Computed values

formula	space group	theory	atomic volume [Å³ per atom]
WMo$_3$N$_4$	C2/m, monoclinic	PET-OMAD-S (machine-learned potential)	9.8
TiTa2W3	P2/m	EAM (force field)	16.8